ZrB$_{2}$ in No. 191, Bi solute, chemical potentials bounded by the elemental phases or spontaneous vacancy formation, competing compounds not considered; optB86b-vdW on r2SCAN geometries (remark: the same calculation in r2SCAN missed its lab check; may not be converged with the cell's size; this route is in doubt); equilibrium activation energy Q for diffusion via Zr vacancies in the Zr-rich limit, measured from its lowest-energy site 10.24 eV; activation energy for Zr-vacancy-mediated diffusion at equilibrium under B-rich conditions, referenced to the most stable site 7.08 eV
ZrN in No. 225, Fe solute, chemical potentials bounded by the elemental phases or spontaneous vacancy formation, competing compounds not considered; PBEsol on r2SCAN geometries (remark: the same calculation in r2SCAN missed its lab check); equilibrium activation energy Q for diffusion via Zr vacancies in the Zr-rich limit, measured from its lowest-energy site 6.79 eV; activation energy for N-vacancy-mediated diffusion at equilibrium under Zr-rich conditions, referenced to the most stable site 2.69 eV; activation energy for Zr-vacancy-mediated diffusion at equilibrium under N-rich conditions, referenced to the most stable site 2.90 eV; equilibrium activation energy Q for diffusion via N vacancies in the N-rich limit, measured from its lowest-energy site 10.69 eV
ZrC in No. 225, Bi solute, chemical potentials bounded by the elemental phases or spontaneous vacancy formation, competing compounds not considered; PBEsol on r2SCAN geometries (remark: the same calculation in r2SCAN missed its lab check; this route is in doubt); equilibrium activation energy Q for diffusion via Zr vacancies in the Zr-rich limit, measured from its lowest-energy site 11.13 eV; activation energy for Zr-vacancy-mediated diffusion at equilibrium under C-rich conditions, referenced to the most stable site 8.91 eV